Calculated properties

formula & symmetry & system & lab value & theory & remark & result \\
\hline
Mn2RuPtAs2 & Pmn21 & - & - & optB88-vdW & - & net magnetic moment μ 1.05 μB/atom \\
perovskite rubidium trifluoromanganate & Pm-3m & - & - & DFT (PBE) & - & largest local magnetic moment (spin contribution) 4.409 Bohr magnetons \\
PdNiSi2 & P21/m & -1.5% biaxial strain in the (001) plane & - & DFT (PBEsol) & - & d_max from Si to its first coordination shell 2.720 Å; ε⊥ (normal to the (001) plane) 1.182 % \\
gallium monophosphide (GaP) & R-3m & - & GaP (F-43m): shear modulus 56.5 GPa, Young's modulus 142 GPa; GaP (zinc-blende, F-43m): Knoop hardness 950 kgf/mm²; GaP (zincblende, F-43m): Poisson's ratio 0.307 & DFT (PBE) & - & isotropic shear modulus μ (Hill approximation) 50.01 GPa; VRH Young's modulus 121.0 GPa; energy relative to wurtzite 119.8 meV atom⁻¹; isotropic Poisson ratio (VRH) 0.210; estimated Vickers hardness (empirical correlation) 7.552 GPa \\
high-temperature clinoenstatite (magnesium metasilicate) & C2/c & - & MgSiO3 (phase not stated): density 3.192 g/cm³ (298 K) & DFT (PBE) & - & cell length a 9.512 Å; cell length b 8.940 Å; lattice parameter c 5.057 Å; density 3.183 g/cc; average distance from each atom to its closest neighbor 1.714 Å; β angle of the conventional unit cell 103.0 deg \\
Si2CGe & P-4m2 & - & - & PET-OMAD-S (machine-learned potential) & - & mean atomic volume 15.0 Å³/atom \\
Pb2SeSO6 & Pm & - & - & revPBE & doubtful: it includes the strain energy of another functional's geometry & E_form -0.97 eV atom⁻¹ \\
ZrMoN2 & C2/m & +1.6% biaxial strain in the (001) plane, other dimensions held & - & DFT-LDA & doubtful: the average over energy may be far from the value at the Fermi level itself, and can even change the other way & electronic density of states near the Fermi level (within about 0.4 eV) 0.395 states/eV per atom \\
SnWO5 & Pm & +3.6% shear strain between [100] and [010] & - & DFT-LDA & doubtful: the cells may differ in a second way, such as a distortion that only some of them made, so their differences needn't come from the stated change & conduction-band effective mass 0.51 m_e \\
Zn7S4Se3 & R3m & R3m order with 29% unlike pairs & - & mBJ & - & calculated bandgap energy 2.94 eV \\
VWGe2Si2 & P4/mmm & +2% biaxial strain in the (001) plane & - & optB88-vdW & - & mean atomic volume 15.0 Å³/atom \\
PbCdSTe & P4/mmm & at 1 GPa & - & DFT (PBE) & - & cell length a 4.382 Å; lattice parameter c 5.842 Å; density 7.095 g/cc; average distance from each atom to its closest neighbor 2.921 Å; shortest Cd–neighbor distance in the first coordination shell 2.921 Å; d_max from Cd to its first coordination shell 3.098 Å \\